Calculated properties

| formula | case | functional | remark | result |
|---|---|---|---|---|
| thermal ALD of NiSi on Ni/Si-terminated NiSi(111) from Ni(dmap)2, then SiCl4, then H2 | doses: 10 Pa for 2 s then 100 Pa for 10 s then 100 Pa for 10 s, with 5 s purges, dmap: 1-dimethylamino-2-propoxide | a mean-field microkinetic model on r²SCAN+rVV10//rev-vdW-DF2 (worse than guessing on published processes) | this model missed its lab check; the precursor already loosens a ligand as it lands; the model has no sink for the precursor's carbon, so any that stays limits growth; saturation is unsure, as dense layers rebuild the surface; self-limited growth, off the film's composition, with solid SiO2 favoured | net growth per cycle of nickel at a deposition temperature of 300 °C 0.95 atoms/nm² |
| Ni(CO)4/HCHO thermal ALD process for Ni on Ni(111) | doses: 10 Pa for 2 s then 100 Pa for 10 s, with 5 s purges | a mean-field microkinetic model on optB88-vdW//rev-vdW-DF2 (worse than guessing on published processes) | this model missed its lab check; the model has no sink for the precursor's carbon, so any that stays limits growth; saturation is unsure, as dense layers rebuild the surface; unlimited, CVD-like growth from an endless supply of gas, with solid C favoured | net growth per cycle of nickel at a deposition temperature of 100 °C 10 atoms/nm²; net growth per cycle of nickel at a deposition temperature of 200 °C 4900 atoms/nm²; net growth per cycle of nickel at a deposition temperature of 400 °C 160000 atoms/nm² |
| thermal ALD of NiSi2 on Si-terminated NiSi2(111) from Ni(EtCp)2, then SiCl4, then H2 | doses: 10 Pa for 2 s then 100 Pa for 10 s then 100 Pa for 10 s, with 5 s purges | a mean-field microkinetic model on r²SCAN+rVV10//rev-vdW-DF2 (worse than guessing on published processes) | this model missed its lab check; growth from the precursor alone may be false; the model has no sink for the precursor's carbon, so any that stays limits growth; saturation is unsure, as dense layers rebuild the surface; no growth of NiSi2; that may be false, as this functional puts deposition too far uphill; not yet steady | net growth per cycle of nickel at a deposition temperature of 200 °C 0.018 atoms/nm²; net growth per cycle of silicon at a deposition temperature of 200 °C 0.00 atoms/nm² |